Relaxed structures from a DFT study of Ga on Ti's site next to interstitial H in TiO2 (P42/mnm)

They can include metastable forms, forms that only their symmetry keeps from distorting, and reference structures, such as a clean host or a free molecule. Many lattices were held, and may come from another functional. Learned potentials proposed many of the starting structures, and made any amorphous part.

A supercell with the defect (1 Ga, 1 H, 96 O and 47 Ti atoms), relaxed in r2SCAN:
145
Lattice="0 9.1924 8.8595 9.1924 0 -8.8595 0 9.1924 -8.8595" pbc="T T T"
O 7.811 7.784 -14.775
O 8.301 5.496 -13.291
Ti 6.925 6.93 -13.3
O 5.511 8.306 -13.292
O 8.3 10.071 -13.288
Ti 6.903 11.434 -13.305
Ti 9.148 4.58 -11.811
O 7.8 7.795 -11.807
Ti 4.569 9.181 -11.81
O 5.998 10.588 -11.815
O 7.794 12.383 -11.816
Ti 9.154 13.78 -11.817
O 8.291 5.501 -10.332
Ti 6.884 6.9 -10.335
O 5.494 8.297 -10.337
O 3.693 10.09 -10.336
O 8.29 10.09 -10.326
Ti 6.882 11.487 -10.339
O 5.499 12.882 -10.327
O 8.3 14.682 -10.336
O 7.811 3.199 -8.859
O 5.983 6.004 -8.863
O 3.195 7.793 -8.866
O 7.788 7.793 -8.855
Ti 4.603 9.204 -8.859
O 5.994 10.592 -8.858
O 7.797 12.385 -8.865
Ti 9.172 9.168 -8.825
O 7.804 16.96 -8.849
O 8.139 0.802 -7.39
Ti 6.859 2.5 -7.393
O 5.481 3.74 -7.385
O 3.685 5.503 -7.376
O 8.285 5.495 -7.384
Ti 2.288 6.95 -7.392
Ti 6.863 6.871 -7.377
O 0.916 8.3 -7.364
O 5.486 8.293 -7.383
O 3.686 10.087 -7.382
O 8.294 10.091 -7.38
Ti 2.262 11.464 -7.396
Ti 6.901 11.518 -7.383
O 5.498 12.893 -7.385
O 8.296 14.661 -7.381
Ti 6.904 15.992 -7.391
O 5.99 1.425 -5.92
O 3.198 3.198 -5.909
O 7.81 3.195 -5.909
Ti 4.555 4.611 -5.9
O 1.399 5.99 -5.9
O 5.983 5.999 -5.9
O 3.199 7.789 -5.89
O 7.789 7.792 -5.91
Ti 4.582 9.191 -5.908
Ti 9.18 9.18 -5.886
O 1.357 10.597 -5.921
O 5.993 10.591 -5.91
O 3.196 12.383 -5.909
O 7.797 12.384 -5.901
Ti 4.585 13.782 -5.898
O 5.996 15.183 -5.899
Ti 0.114 9.118 -5.824
O 3.704 0.902 -4.431
Ti 2.327 2.319 -4.414
O 0.903 3.696 -4.421
O 5.499 3.697 -4.436
O 3.698 5.486 -4.416
O 8.291 5.496 -4.434
Ti 2.314 6.826 -4.423
Ti 6.887 6.905 -4.42
O 0.915 8.276 -4.398
O 5.495 8.3 -4.427
O 3.686 10.091 -4.433
O 8.291 10.086 -4.427
Ti 2.317 11.535 -4.418
Ti 6.879 11.467 -4.437
O 0.901 12.896 -4.435
O 5.498 12.882 -4.435
O 3.7 14.681 -4.436
Ti 2.32 16.045 -4.423
O 5.998 5.993 -2.952
O 3.204 7.788 -2.952
O 7.799 7.791 -2.959
Ti 4.578 9.189 -2.957
O 1.398 10.592 -2.956
O 5.985 10.596 -2.955
O 3.196 12.388 -2.959
O 7.788 12.393 -2.956
O 1.402 15.179 -2.966
O 6 15.192 -2.962
O 3.206 16.98 -2.964
O 3.202 3.196 -2.946
Ti 4.67 4.582 -2.946
O 1.404 5.993 -2.943
Ti 0.002 9.223 -2.896
Ti 4.669 13.774 -2.932
Ti 2.279 2.303 -1.469
O 0.898 3.706 -1.476
O 3.703 5.491 -1.476
Ti 2.312 6.89 -1.486
Ti 6.937 6.94 -1.454
O 0.904 8.296 -1.466
O 5.508 8.309 -1.477
O 3.698 10.093 -1.475
O 8.28 10.086 -1.493
Ti 6.944 11.414 -1.472
Ti 2.303 11.484 -1.469
O 0.901 12.885 -1.482
O 5.489 12.902 -1.467
O 3.692 14.687 -1.496
Ti 2.247 16.108 -1.482
O 0.918 17.468 -1.51
O 1.376 1.411 0.008
O 3.19 3.194 0.002
Ti 0.04 4.642 -0.002
Ti 4.562 4.6 0.006
O 1.407 6.007 0.005
O 5.991 5.994 -0.007
O 3.219 7.796 0.003
Ti 4.633 9.216 0
O 1.396 10.588 -0.003
O 5.987 10.622 0.013
O 3.191 12.389 0.005
Ti 0.029 13.771 -0.01
Ti 4.517 13.822 -0.038
O 1.398 15.188 0.003
Ga 0.04 18.356 -0.024
O 0.905 3.714 1.476
O 3.699 5.498 1.479
Ti 2.339 6.946 1.478
O 0.907 8.297 1.48
O 5.556 8.333 1.478
H 7.378 9.376 1.468
O 3.695 10.083 1.477
Ti 2.277 11.442 1.488
O 0.904 12.88 1.478
O 1.405 6.004 2.944
Ti 0.031 4.628 2.951
O 3.218 7.795 2.952
Ti 4.625 9.206 2.953
O 1.398 10.59 2.961
Ti 0.024 13.772 2.962
O 0.902 8.292 4.426
Ti 0.031 9.194 5.9
O 1.401 10.594 5.904
